Simulation summary

LDA run on La2RuAlO6 [Fm-3m] finished: formation enthalpy = -3.05 eV/atom
rigid-ion Morse (force field) run on rhombohedral Zr3SiO8 [R-3m] finished: V/N = 10.7 Å^3/atom
GFN1-xTB (tight binding) run on 3R-MoS2 [R3m] (remark: doubtful: it relaxed to a cell whose proportions differ from the given one's by over 8%) finished: electron effective mass m* = 0.80 m₀ [experiment: MoS2 (P63/mmc): electron mass 0.85 m_e (approximate, electron-doped surface layer, density of order 1e13 cm-2, ARPES)]
PBE run on InGaAl5As7 [Cm], +1% uniaxial strain along [010] finished: maximum first-shell Al–neighbour separation r_max = 2.505 Å, average strain perpendicular to the loading direction = -0.243 %
PBE run on orthorhombic PbCd2MgO4 [Amm2] finished: formation enthalpy = -1.31 eV/atom
PET-MAD-S 1.6 (machine-learned potential) run on In2Ga3As5 [R3m] finished: formation enthalpy = -0.39 eV/atom
PBE+D3(BJ) run on trigonal Mg2BaP2 [P-3m1], (10-10) in-plane biaxial strain of +2.4% finished: V/N = 25.2 Å^3/atom
r2SCAN run on orthorhombic BaTeF6 [Fdd2], uniaxial strain ∥ [010]: -2% finished: maximum first-shell Ba–neighbour separation r_max = 3.157 Å, average strain perpendicular to the loading direction = 0.541 %